Calculated properties

TiMn₄Ga (space group F4̄3m) by r2SCAN => volume 12.1 Å³/atom
Mg₃IrAu₂ (space group P4/mmm), substitutional cadmium impurity at the magnesium site (CdMg) (next to 4 Au, 4 Ir and 6 Mg), sublattice concentration 1/12 by BEEF-vdW => density of states within about 0.4 eV of the Fermi level 0.312 states/eV per atom